Calculated properties

PET-OMAD-S (machine-learned potential) predicts that Sc2SbS (No. 160) has a volume per atom of 20.4 Å3/atom.

BEEF-vdW predicts that the point defect Cd_Zn in MgZn2S3 (No. 8) (sublattice concentration 1/10) has a calculated largest spacing between adjacent energy levels near the Fermi level of 2.580 eV and a calculated HOMO-LUMO energy gap ΔEHL of 2.580 eV.

PBEsol predicts that C substituting for N (next to 3 Mg, 2 Ta and 1 Ti) in Mg4Ta3TiN8 (R-3m) (1 in 16) has an energy of substitution of 2.32 eV.

HSE06 predicts that the (010) surface plane of Ta5Mo3 (No. 12) (film thickness 6.4 Å) (remark: doubtful: it includes the strain energy of another functional's geometry) has a surface formation energy of 3.44 J m-2.

r2SCAN+SOC predicts that the point defect In_Pb (site 2 of 4) in ordered Pb2CdSe1.5Te1.5 (No. 8) (sublattice concentration 1/12) (remark: doubtful: it includes the strain energy of another functional's geometry) has an energy of substitution of 0.21 eV.

PBEsol gives ordered Rb0.8K0.2F (No. 139) a calculated E_gap of 5.66 eV.

HISS predicts that the (110) surface plane of Rb2KCoH6 (No. 225) (film thickness 8.8 Å) has a calculated minimum direct energy gap of 3.746 eV.

HSE06 gives the (001) surface plane of SnO2 (No. 62) (film thickness 11.3 Å) a calculated E_gap of 3.12 eV. Experimentally, bulk SnO2 (P42/mnm) has a band gap of 3.6 eV (bulk).

r²SCAN gives neutral antisite vanadium on the Al sublattice in ZnVAlO4 (No. 74) (28-site supercell) a near-Fermi-level density of states (DOS, window half-width ≈ 0.4 eV) of 0.149 states/eV per atom, a near-EF spin polarization of 99.99 %, a net spin magnetization integrated over the cell of 10 μ_B and a largest atomic spin magnetic moment of 1.635 μ_B.

r²SCAN predicts that the (10-10) surface plane of Cd5ZnS2Se4 (No. 157) (film thickness 6.3 Å) has an ionization potential (IP) of 6.04 eV.

r²SCAN gives SrPb3Ti4O12 (No. 38) a unit-cell edge length a of 7.732 Å, a lattice constant b of 7.717 Å and a lattice constant c of 8.634 Å.

LDA predicts that the (001) surface plane of V (No. 223) (film thickness 4.1 Å) has a work function Φ of 4.56 eV. Experiment gives V (Im-3m) a work function of 4.12 eV (thermionic).